wurtzite ZnO (P63mc), La on Zn's site, charge +1, no free-carrier scattering, 1e20 defects/cm³ by r²SCAN + T-matrix and Boltzmann transport (remark: this method missed its lab check on dopants that give free carriers; the defect's scattering is probably a little low; the longest shear waves are probably too slow) -> average inverse phonon lifetime due to defects at 0.5 THz 0.25 ns⁻¹, average inverse phonon lifetime due to defects at 1 THz 6.3 ns⁻¹
4H-CSi, Pt_Si center, hexagonal Si position in the 4H lattice, charge q = -1, 3 unpaired e⁻, free-carrier scattering omitted, defects at 1E20/cm3 by HSE06 (partly with r²SCAN force constants) + T-matrix and Boltzmann transport (remark: the same calculation in r2SCAN missed its lab check on dopants that give free carriers; the defect's scattering is probably a little low; leaves out scattering by the defect's spin or reorientation; from a small supercell, whose images affect the defect strongly) -> average inverse phonon lifetime due to defects at 2 THz 8.1 ns⁻¹, average inverse phonon lifetime due to defects at 3 THz 990 ns⁻¹, average inverse phonon lifetime due to defects at 4 THz 110 ns⁻¹, average inverse phonon lifetime due to defects at 6 THz 44 ns⁻¹, average inverse phonon lifetime due to defects at 8 THz 71 ns⁻¹, average inverse phonon lifetime due to defects at 12 THz 100 ns⁻¹
cubic AsB, N_As center, q = -1, S = 1/2, N relaxed off-site, no electron-phonon scattering, defect density 1e20 cm⁻³ by PBEsol (partly with r²SCAN force constants) + T-matrix and Boltzmann transport (remark: the same calculation in r2SCAN missed its lab check on dopants that give free carriers; leaves out scattering by the defect's spin or reorientation; from a small supercell, whose images affect the defect strongly) -> average inverse phonon lifetime due to defects at 1.5 THz 0.57 ns⁻¹, average inverse phonon lifetime due to defects at 2 THz 1.8 ns⁻¹, average inverse phonon lifetime due to defects at 3 THz 11 ns⁻¹, average inverse phonon lifetime due to defects at 4 THz 42 ns⁻¹, average inverse phonon lifetime due to defects at 6 THz 76 ns⁻¹, average inverse phonon lifetime due to defects at 8 THz 70 ns⁻¹
rocksalt MgO, Ni_i center, neutral point defects, number density 1·10²⁰ cm⁻³ by PBEsol (partly with r²SCAN force constants) + T-matrix and Boltzmann transport (remark: the same calculation in r2SCAN missed its lab check; rough, as an atom is too loosely held to be harmonic) -> average inverse phonon lifetime due to defects at 2 THz 49 ns⁻¹, average inverse phonon lifetime due to defects at 3 THz 250 ns⁻¹, average inverse phonon lifetime due to defects at 4 THz 350 ns⁻¹, average inverse phonon lifetime due to defects at 6 THz 210 ns⁻¹, average inverse phonon lifetime due to defects at 8 THz 200 ns⁻¹, average inverse phonon lifetime due to defects at 12 THz 270 ns⁻¹